According to DFT (PBEsol), Mg4AuIn [I422] has a formation energy of -0.22 eV per atom.
According to r2SCAN+rVV10, BiSrO3 [R-3] (remark: doubtful: it includes the strain energy of another functional's geometry) has a formation energy of -2.07 eV per atom.
Measurements on MgTiO3 (R-3) find a formation enthalpy of -1573 kJ/mol (geikielite, rhombohedral, 298 K). At the WC level, geikielite (MgTiO3) [R-3] shows a formation energy of -3.11 eV per atom.
According to rVV10, LiH4WNS4 [I-4] has a formation energy of -0.64 eV per atom.